Simulation summary

formula	symmetry	case	theory	surface energy per unit area [J/m2]
Ba₃SrNb₂O₉	P6₃/m, No. 176	(101̄4) facet, terminated by 2 O, with O beneath	r²SCAN	0.76
Ag₃BiS₃	R3c, No. 161	(112̄0) facet, Ag-terminated, with AgS₂ beneath	r²SCAN	0.36
YOF	P21/c	(11-1) surface, ending in F over O	r²SCAN	0.86
Sb₂SeS₂	R3̄m, No. 166	(101̄4) facet, Sb-terminated, with S beneath	r2SCAN+rVV10	0.33